{"formula": "clean Cu(111) vs. SiOCH modelled as methylated a-SiO2 with 2.8 Si-CH3/nm² and 1.4 OH/nm²", "case": "initial uptake of RuO4 after the inhibitor benzenethiol (100 Pa; a layer with a one-molecule gap in each cell wherever it stays), P_prec = 10 Pa", "xc": "transition-state theory on rev-vdW-DF2//r2SCAN+rVV10 (no better than guessing on published processes)", "remark": "this method missed its lab check on sticking probabilities; first steps on ideal surfaces, not a film's selectivity; one patch of a glass that a learned potential made; the slab may have a lower form; this approach missed its lab check on selectivity; uptake on Cu(111) is rough; uptake on SiOCH may be too low", "log10 of the uptake rate on Cu(111) over that on SiOCH (150 °C)": 5.8, "log10 of the uptake rate on Cu(111) over that on SiOCH (250 °C)": 4.8}